Within DFT (PBEsol), Pt3AlNi4 (Pmm2) is found to have a net magnetic moment of 0.33 μB/atom. VPtAl (P63/mmc) ((0001)-layered antiferromagnetic order) was studied in optPBE-vdW (remark: doubtful), where its net magnetic moment equals 0.00 μB/atom. Within r2SCAN meta-GGA, CrPd2 (P21/m) (+2.4% biaxial strain in the (001) plane, other dimensions held) is found to have a net magnetic moment of 0.00 μB/atom. ScNi7O12 (Im-3) was studied in DFT (PBEsol), where its net magnetic moment equals 0.00 μB/atom. Within DFT-LDA, VCrPt6 (P4/mmm) (+1.5% biaxial strain in the (001) plane) is found to have a net magnetic moment of 0.48 μB/atom. Within r2SCAN meta-GGA, CoPt4Ni2Cu (P4mm) is found to have a net magnetic moment of 0.67 μB/atom. Ti2VS2Se4 (P3m1) (using the Nb2VS2Se4 cell parameters) was studied in DFT-LDA, where its net magnetic moment equals 0.05 μB/atom. Co7Sn (Fm-3m) was studied in DFT (PBEsol), where its net magnetic moment equals 1.23 μB/atom. Within r2SCAN+rVV10, C15 LaFe2 (Fd-3m) is found to have a net magnetic moment of 1.37 μB/atom. Within B1WC, C6H14Cl4CoAs2 (P21/c) is found to have a net magnetic moment of 0.11 μB/atom. Within SCAN+rVV10, MnAl2Ge (Cmcm) ((010)-plane biaxial strain: +3%, cell clamped out of plane) is found to have a net magnetic moment of 0.21 μB/atom. Within optB88-vdW, BiFe2F9 (P321) (remark: not the ground state) is found to have a net magnetic moment of 0.83 μB/atom.